Computed values

1. CH3N(CH)CH2CN(CH3)CH3 adsorbed on Co(0001): rev-vdW-DF2 q_Bader(ads) -0.74 e, Δφ on adsorption at 0.85 nm² per adsorbate -1.84 eV, wavenumber of the stiffest harmonic adsorbate mode 3019 1/cm
2. reaction Ru(acac)2(CO)2* → Ru(acac)(CO)2* + acac* on Ru(0001) precovered with 1.3 acac per nm², 1.59 nm² cell, acac: acetylacetonate: harmonic transition-state theory on optB88-vdW//rev-vdW-DF2 (remark: the same calculation in rev-vdW-DF2 missed its lab check on clean surfaces' barriers; the barrier may be too high, as the path starts above the reactants' lowest state; the saddle is mainly another motion than the bond's breaking; may be too fast, as any rise to the separated fragments isn't counted) log10 k_fwd (s⁻¹) at 200 °C 2.3, log10 k_fwd (s⁻¹) at 300 °C 4.3, log10 k_fwd (s⁻¹) at 400 °C 5.7
3. non-crystalline sp² BN, one Ar atom, at one cell's lowest site, centred 2.85 Å from the nearest atom of the undisturbed glass, closest contact Ar to B 3.09 Å, at rest: r2SCAN+rVV10 (remark: the glass is a bond-switching model; bonds of the glass change; counted from a lower form of the glass) net charge on the Ar atom by Bader partitioning -0.01 e, max. atomic displ. (host atoms) 1.96 Å, deformation energy of the glass 0.02 eV
4. H interstitial in amorphous InGaZnO4, 168-atom sample no. 5: DD-PBE0 + transition-state theory with r2SCAN prefactors (remark: a learned potential made the glass; the activation energy is too high, to judge by measurements) log₁₀(D / cm² s⁻¹) at 100 °C for EF = E_CBM, including trapping at q = -1 -22.0, log₁₀(D / cm² s⁻¹) at 200 °C for EF = E_CBM, including trapping at q = -1 -17.8, log₁₀(D / cm² s⁻¹) at 300 °C for EF = E_CBM, including trapping at q = -1 -15.0, log₁₀(D / cm² s⁻¹) at 400 °C for EF = E_CBM, including trapping at q = -1 -13.1
5. bare InP(110), C atom (in C6H18HfN3; bonded to 3 H and N; one of 6 alike) of the adsorbed product of the step Hf(NMe2)4 → Hf(NMe2)3* + NMe2*, coverage 0.68 per nm²: r2SCAN ΔSCF on r2SCAN+rVV10 geometries (remark: its lab check passed, but had no case like this; the product may have lower forms) C 1s binding energy (referenced to the vacuum level of the adsorbate-free surface, calibrated to one measured line) 290.94 eV
6. 180° polarization domain wall on (10-10) in wurtzite-structure Al0.917Sc0.083N, the zigzag inversion boundary IDB*, one random arrangement of 216 sites: LDA on r2SCAN+rVV10 geometries (remark: not checked against measurements) DW energy 219 mJ/m², mean DW migration barrier, planar wall, per step 489 mJ/m²
7. gas-phase dissociative ionization e⁻ + SbHMe2 → SbMe2⁺ + H + 2 e⁻: CCSD(T)//ωB97X-D3(BJ) (remark: not checked against measurements) thermochemical onset at 0 K 10.29 eV
8. substitutional Cl at the O site in a-InGaZnO with In:Ga:Zn = 1:4:1, charge +1, as a chloride ion, with Cl bonded to Zn at 2.43 Å, Ga at 2.54 Å, In at 2.76 Å: DFT (r2SCAN) (remark: a learned potential made the glass) harmonic frequency of the defect's highest localized mode with the host clamped 232 1/cm, Bader effective charge of that Cl -0.67 e
9. pristine monoclinic HfO2(-111), one impact of a neutral 25 eV Cl atom, incident along the normal, aimed at a point 0.1 Å from the highest Hf atom, on a line that passes 1.69 Å from O at the top and 0.10 Å from Hf 0.9 Å below the top, slab at 0 K, depths below the host's highest atom, negative above it: r2SCAN molecular dynamics (remark: one trajectory, not a mean) slab KE at t = 33.9 fs 11.85 eV, slab KE at t = 42.1 fs 11.64 eV, slab KE at t = 50.1 fs 10.15 eV, slab KE at t = 58.3 fs 9.21 eV, slab KE at t = 98.8 fs 4.95 eV, slab KE at t = 139 fs 4.45 eV
10. clean rutile-TiO2(110) slab, N atom (in C6H18HfN3; bonded to 2 C and Hf; N-C 1.45 Å, N-Hf 2.04 Å) of the adsorbed product of the step Hf(NMe2)4 → Hf(NMe2)3* + NMe2*, coverage 0.87 per nm²: PBEsol ΔSCF on r2SCAN+rVV10 geometries (remark: not checked against measurements; the product may have lower forms) N 1s binding energy shift relative to N bonded to 2 C and one Hf in gas-phase TDMAH 0.41 eV
11. the reaction CN* → C* + N* on Si-terminated NiSi2(111): harmonic transition-state theory on optB88-vdW//rev-vdW-DF2 (remark: the same calculation in rev-vdW-DF2 missed its lab check on barriers; the surface itself rearranges; a lower minimum than the products' lies just after the saddle; a much lower path may exist) common logarithm of the rate constant of the back reaction in s⁻¹ per site, at 300 °C and unit coverages 4.8
12. BaTl2 [P63/mmc], r2SCAN structure: DFT (PBEsol) resistivity–mean free path product for transport along a, constant-λ approximation 70.5 ×10⁻¹⁶ Ω m², c-axis ρ₀λ figure of merit in the constant-mean-free-path approximation 84.1 ×10⁻¹⁶ Ω m², ρ×λ figure of merit (constant mean free path, from the isotropic average of the conductivity tensor) 74.5 ×10⁻¹⁶ Ω m²
13. amorphous 2:1:2 indium-gallium-zinc oxide, Zn atom (bonded to 3 O and 1 H; to 4 O without the defect; 1.72 Å from the defect) at an O vacancy holding one H (charge +1; as H on metal; the missing O was bonded to 1 In, 1 Ga and 1 Zn; nearest metals Ga at 1.6 Å, Zn at 2.0 Å, In at 2.4 Å, Zn at 3.5 Å and Zn at 3.7 Å): LAK on r2SCAN geometries (remark: such values missed their lab check; a learned potential made the glass) ⁶⁷Zn quadrupole coupling C_Q (eQV_zz/h) -22.1 MHz
14. splitting of a free SiHCl2 molecule into neutral SiHCl and Cl fragments: r2SCAN-D4//ωB97X-D3(BJ) (remark: not checked against measurements) BDE at 0 K 3.68 eV
15. single gas-phase pair of neutral K and La atoms, lowest electronic state found, head-on collision, by centre-of-mass energy: scalar-relativistic CCSD(T) (remark: not checked against measurements) apsis of the collision at 1000 eV 0.605 Å
16. NiAs-type scandium monotelluride, r2SCAN structure: LAK + Boltzmann transport with a constant mean free path (remark: the same calculation in r2SCAN missed its lab check; without dispersion, so weakly bound layers or chains may lie too far apart; so anisotropic that a polycrystal's value can lie far from the mean) effective carrier density derived from the magnitude of the averaged Hall coefficient at 295 K 3.52 ×10²² cm⁻³, Hall mobility per nm of mean free path at 295 K 0.900 cm²/(V s)
17. organosilicate glass (SiCOH) with one methyl group to each Si (modelled as Si22C22O33H66), reaction Si-CH3 + H2 → Si-H + CH4 of one molecule with one Si-CH3 bond, at one 1.85 Å bond picked for a low product, with the attacked Si bonded to 3 O and 1 C, and the leaving C to 3 H and 1 Si at angles of 110°, 110° and 113° to the bond: PBE0-D3(BJ) on r2SCAN+rVV10 geometries (remark: not checked against measurements; the glass is a bond-switching model) energy of the pre-reaction complex relative to the gas-phase molecule and the bare glass 0.03 eV
18. perovskite-structured SrHfO3, (001) film at -1% biaxial strain, space group P21/m, pseudocubic axes a ≤ b: DFT (PBEsol) (remark: the same calculation in PBEsol on the r2SCAN+rVV10 structure missed its lab check) high-frequency dielectric constant along a 4.44, clamped-ion permittivity along the b axis 4.42, high-frequency dielectric constant along c 4.47
19. dissociative electron attachment to gas-phase TiF3(NH3) producing TiF3⁻ and NH3: PBE0-D3(BJ)//ωB97X-D3(BJ) (remark: not checked against measurements) thermochemical onset at 0 K 0.10 eV
20. iPr-amd adsorbed on Al/Co-terminated CoAl(110), iPr-amd: N,N'-diisopropylacetamidinate: rev-vdW-DF2 (remark: this method missed its lab check) formation energy E_f with respect to gaseous CH4, NH3 and H2 5.11 eV
21. magnesium-doped ZrO2, monoclinic P21/c polymorph, 3.12% cation-site substitution, 1.56% of O sites vacant as compensation, stress-free, one quasi-random Zr31MgO63 cell: r2SCAN+rVV10 (remark: not checked against measurements) shortest pseudocubic lattice parameter 5.140 Å, intermediate pseudo-cubic cell parameter 5.209 Å, max(apc, bpc, cpc) 5.305 Å
22. α-cristobalite SiO2(101) surface with a single-silanol density of 4.9 nm⁻², reaction O-SiH(NMe2)2* → O-SiH(NMeCH2)* + HNMe2 (hydrogen transfer between ligands; following O-H* + SiH(NMe2)3 → O-SiH(NMe2)2* + HNMe2; the grafted Si is bonded to one O of the surface), 1.63 nm² cell: transition-state theory on ωB97M-V//r2SCAN+rVV10 (remark: not checked against measurements; a lower path may exist) base-10 logarithm of the barrier-crossing rate constant in s⁻¹ at 100 °C -22.5, base-10 logarithm of the barrier-crossing rate constant in s⁻¹ at 200 °C -15.1, base-10 logarithm of the barrier-crossing rate constant in s⁻¹ at 300 °C -10.3, base-10 logarithm of the barrier-crossing rate constant in s⁻¹ at 400 °C -6.9
23. Ir (iridium) [Fm-3m], free-standing (110) slab, 1.09 nm thick,, 8 atomic layers: PBEsol on rescaled r2SCAN geometries (remark: a lower magnetic state may have been missed; functionals differ widely on its moments) maximum atomic magnetic moment 0.00 μB
24. gas-phase reaction Ru(cyclo[CHCHCHCHN])(EtCp) + Si(OH)(NH2)3 → Ru(OSi(NH2)3)(EtCp) + cyclo[CHCHCHCHNH], second reactant: a molecular model of a silanol on nitride; surface modeled: silicon nitride: transition-state theory with Eckart tunneling on PBE0-D3(BJ)//ωB97X-D3(BJ) (remark: not checked against measurements; another of the model's groups binds in the highest saddle, which may lie too low; part of the path wasn't followed, so the barrier may be higher) log₁₀[k∞(100 °C)/(cm³ molec⁻¹ s⁻¹)] -26.2, log₁₀[k∞(200 °C)/(cm³ molec⁻¹ s⁻¹)] -24.1, log₁₀[k∞(300 °C)/(cm³ molec⁻¹ s⁻¹)] -22.8, log₁₀[k∞(400 °C)/(cm³ molec⁻¹ s⁻¹)] -21.8
25. O vacancy whose neighbors include 2 N in place of 2 O, near the interface of a-HfO2 on a-InGaZn4O7, 0.6 Å into the amorphous InGaZn4O7 from interface 1: hybrid DFT (HSE06) (remark: one site in one model; a metastable level; the glass itself may hold the carrier; a nearby site is lower; a lower state of another sort isn't counted; the defect moves or rebonds away from this site; includes a wider rearrangement of the stack; an unsure charge correction; this method missed its lab check) ε(+3/+2) − E_VBM, a-InGaZn4O7 0.67 eV
26. gas-phase dissociation Zr(CH2SiMe3)Cl3⁻ → ZrCl3 + CH2SiMe3⁻: ωB97M-V//ωB97X-D3(BJ) (remark: not checked against measurements) dissociation energy D_0 3.62 eV
27. one Si-for-Al substitution 4.7 Å deep in θ-CuAl2(001) with Al termination: r2SCAN+rVV10 on rescaled rev-vdW-DF2 geometries (remark: the same calculation in rev-vdW-DF2 missed its lab check on pure metals) formation energy of substitutional Si on the Al site (referenced to the elemental solids) 0.59 eV
28. gas-phase reaction WOF4(SMe2) → WOF4 + Me2S: PBE0-D3(BJ) (remark: this method missed its lab check) bond dissociation energy at 298 K (as an enthalpy) 76.0 kJ/mol, ΔS of reaction at T = 298 K and p = 1 bar 155 J/(mol K)
29. gas-phase dissociative electron attachment e⁻ + SbH2(SMe) → SbH2 + SMe⁻: PBE0-D3(BJ)//ωB97X-D3(BJ) (remark: not checked against measurements) thermochemical onset at 0 K 0.66 eV
30. dipolar dissociation (DD) channel e⁻ + MoF2Cl2 → F⁻ + [MoFCl2]⁺ + e⁻ (gas phase): r2SCAN-D4//ωB97X-D3(BJ) (remark: not checked against measurements) thermochemical onset at 0 K 10.42 eV
31. W-site Cu in amorphous W36Si14N50, mean over sites: PBEsol on r2SCAN geometries (remark: not checked against measurements; a learned potential made the glass; only 1 site gave a value; sites were chosen for an easy hop of the host's atom) attractive interaction energy with a neighbouring W vacancy (negative if repulsive) 0.50 eV
32. CsCl-type NiAl Σ3 (111)[1-10] symmetric tilt boundary with Mn replacing Al, 3.52 solute atoms per nm²: LDA + Landauer transport (remark: the same calculation in r2SCAN missed its lab check on pure metals' clean boundaries; what a magnetic solute adds depends strongly on the functional; may not be converged) specific resistance for spin-up electrons 1.45 fΩ m², RA of the spin-down channel alone 2.82 fΩ m²